Computed values

Compound	System	Method	Remark	Core-level Ru 3d5/2 binding energy (from the Fermi level, calibrated to one measured line) [eV]	Core-level Ru 3d5/2 binding-energy shift (relative to the substrate's own line) [eV]	Initial-state part of the Ru 3d5/2 shift (relative to the substrate's own line) [eV]	Final-state (screening) part of the Ru 3d5/2 shift (relative to the substrate's own line) [eV]
Ru(0001) with a quarter monolayer of atomic oxygen adsorbed at hcp hollows in a (2×2) arrangement	surface Ru atom (bonded to O and 9 Ru, and to Mo of the adsorbate; 1.2 Å below the adsorbate-free surface's top heavy atom; one of 2 alike) beside reacted Mo(C6H6)2 (split into C6H6Mo (on O and Ru) and C6H6 (with no bond to the surface)), coverage 0.99 × 10¹⁴ cm⁻²	r2SCAN ΔSCF on r2SCAN+rVV10 geometries	its lab check passed, but had no case like this; other products may be lower	280.08	0.09	0.07	0.02